Within harmonic transition-state theory on rev-vdW-DF2, the SiHI* → SiI* + H* step on the Ni-terminated δ-Ni2Si(100) slab (axes b < a < c) (remark: this method missed its lab check on barriers) is found to have a 200 °C forward rate constant, log10(k/s⁻¹) of 11.2, a 300 °C forward rate constant, log10(k/s⁻¹) of 11.6 and a 400 °C forward rate constant, log10(k/s⁻¹) of 11.8.
the reaction AlClI2* → AlClI* + I* on Al-terminated θ-CuAl2(001) was studied in harmonic transition-state theory on r2SCAN+rVV10//rev-vdW-DF2 (remark: the same calculation in rev-vdW-DF2 missed its lab check on barriers), where its 200 °C forward rate constant, log10(k/s⁻¹) equals 10.5, its 300 °C forward rate constant, log10(k/s⁻¹) equals 10.9, its 400 °C forward rate constant, log10(k/s⁻¹) equals 11.2, its log10 of the reverse reaction rate per site in s⁻¹ at unit coverages and 300 °C equals 9.4 and its log10 γ at 300 °C, γ = reaction probability per gas-surface collision equals 0.0.
Within harmonic transition-state theory on r2SCAN+rVV10//rev-vdW-DF2, the reaction CCHCHCHC* → CHCHCHC* + C* on Ru/Si-terminated CsCl-type RuSi(110) (remark: the same calculation in rev-vdW-DF2 missed its lab check on barriers) is found to have a 200 °C forward rate constant, log10(k/s⁻¹) of -5.1, a 300 °C forward rate constant, log10(k/s⁻¹) of -2.0, a 400 °C forward rate constant, log10(k/s⁻¹) of 0.2 and a log10 of the reverse reaction rate per site in s⁻¹ at unit coverages and 300 °C of 3.1.
Within harmonic transition-state theory on rev-vdW-DF2, the reaction cyclo[C(CH3)CH2CHCHCHCH]* → PhMe* + H* on Mo(110) (remark: this method missed its lab check on barriers) is found to have a 200 °C forward rate constant, log10(k/s⁻¹) of 13.0, a 300 °C forward rate constant, log10(k/s⁻¹) of 13.1, a 400 °C forward rate constant, log10(k/s⁻¹) of 13.1 and a log10 of the reverse reaction rate per site in s⁻¹ at unit coverages and 300 °C of 4.3.
iodine abstraction from adsorbed Al(N(CH3)2)3I by the aluminum-terminated (110) face of gamma-TiAl to leave Al(N(CH3)2)3 and I on the surface was studied in harmonic transition-state theory on optB88-vdW//rev-vdW-DF2 (remark: the same calculation in rev-vdW-DF2 missed its lab check on barriers), where its 200 °C forward rate constant, log10(k/s⁻¹) equals 4.8, its 300 °C forward rate constant, log10(k/s⁻¹) equals 6.3, its 400 °C forward rate constant, log10(k/s⁻¹) equals 7.4 and its log10 of the reverse reaction rate per site in s⁻¹ at unit coverages and 300 °C equals 4.0.
the reaction SiH2Cl2* → SiH2Cl* + Cl* on Si-terminated NbSi2(10-12) was studied in harmonic transition-state theory on optB88-vdW//rev-vdW-DF2 (remark: the same calculation in rev-vdW-DF2 missed its lab check on barriers), where its 200 °C forward rate constant, log10(k/s⁻¹) equals 9.8, its 300 °C forward rate constant, log10(k/s⁻¹) equals 10.3, its 400 °C forward rate constant, log10(k/s⁻¹) equals 10.6, its log10 of the reverse reaction rate per site in s⁻¹ at unit coverages and 300 °C equals 5.1 and its log10 γ at 300 °C, γ = reaction probability per gas-surface collision equals -0.2.
the reaction Ru(EtCp)2* + O* → Ru(EtCp)* + cyclo[C(CH2CH3)(O)CHCHCHCH]* on Ru(0001) precovered with 5.0 O per nm² (supercell area of 1.59 nm²) was studied in harmonic transition-state theory on r2SCAN+rVV10//rev-vdW-DF2 (remark: the same calculation in rev-vdW-DF2 missed its lab check on clean surfaces' barriers; DFT didn't follow the whole path; may be too fast, as any rise to the separated fragments isn't counted), where its log10 k_fwd (s⁻¹ per site, unit coverages) at 200 °C equals -11.9, its log10 k_fwd (s⁻¹ per site, unit coverages) at 300 °C equals -7.7 and its log10 k_fwd (s⁻¹ per site, unit coverages) at 400 °C equals -4.7.
Within harmonic transition-state theory on r2SCAN+rVV10//rev-vdW-DF2, WBr* → W* + Br* on W(110) (remark: the same calculation in rev-vdW-DF2 missed its lab check on barriers) is found to have a 200 °C forward rate constant, log10(k/s⁻¹) of 9.4, a 300 °C forward rate constant, log10(k/s⁻¹) of 9.9, a 400 °C forward rate constant, log10(k/s⁻¹) of 10.3 and a log10 of the reverse reaction rate per site in s⁻¹ at unit coverages and 300 °C of 8.3.
the reaction H2O* → OH* + H* on Al/Ni-terminated NiAl(110) precovered with 10.7 O per nm² (0.94 nm² cell) was studied in harmonic transition-state theory on rev-vdW-DF2 (remark: this method missed its lab check on clean surfaces' barriers; the surface itself rearranges; the barrier may be too high, as the path starts above the reactants' lowest state), where its 200 °C forward rate constant, log10(k/s⁻¹) equals 3.1, its 300 °C forward rate constant, log10(k/s⁻¹) equals 4.8 and its 400 °C forward rate constant, log10(k/s⁻¹) equals 6.0.
Within harmonic transition-state theory on r2SCAN+rVV10//rev-vdW-DF2, the reaction Sc(cyclo[C(CH2)CHCHCHCH])* → Sc* + cyclo[C(CH2)CHCHCHCH]* on Al/Sc-terminated Al3Sc(111) precovered with 12.1 N per nm² (supercell area of 1.16 nm²) (remark: the same calculation in rev-vdW-DF2 missed its lab check on clean surfaces' barriers; the surface itself rearranges; the layer rearranges into a lower form than its reference; the layer has a lower arrangement that the search missed; counts from the reactant's rearranged layer; the top may be too high, as its layer is in a higher form than the reactant's; may include a further rebuilding of the surface) is found to have a 200 °C forward rate constant, log10(k/s⁻¹) of -17.1, a 300 °C forward rate constant, log10(k/s⁻¹) of -11.9 and a 400 °C forward rate constant, log10(k/s⁻¹) of -8.2.
decomposition of adsorbed CCHCHCCHC to adsorbed CHCCHCHC and adsorbed atomic carbon on the Ir(111) surface was studied in harmonic transition-state theory on RPBE//rev-vdW-DF2, where its 200 °C forward rate constant, log10(k/s⁻¹) equals -0.5, its 300 °C forward rate constant, log10(k/s⁻¹) equals 1.9, its 400 °C forward rate constant, log10(k/s⁻¹) equals 3.6 and its log10 of the reverse reaction rate per site in s⁻¹ at unit coverages and 300 °C equals 3.3.
the NH3 + Cl → NH2 + HCl reaction with all species adsorbed on Co/Si-terminated CoSi(100) was studied in harmonic transition-state theory on rev-vdW-DF2 (remark: this method missed its lab check on barriers), where its log10 k_fwd (s⁻¹ per site, unit coverages) at 200 °C equals 1.8, its log10 k_fwd (s⁻¹ per site, unit coverages) at 300 °C equals 3.6, its log10 k_fwd (s⁻¹ per site, unit coverages) at 400 °C equals 5.0 and its log10 of the reverse reaction rate per site in s⁻¹ at unit coverages and 300 °C equals 11.2.